DFT results

## wurtzite AlN in No. 186, S-Si pair (SN–SiAl), charge +1, spin 1/2, about Cs symmetry, nucleus: Al with 4 N at 1.89 to 1.93 Å, 3.28 Å from the atom with the most spin
r2SCAN on HSE06 geometries results
remark: the sign means little, as η is near 1
quadrupole coupling constant CQ(²⁷Al): -1.89 MHz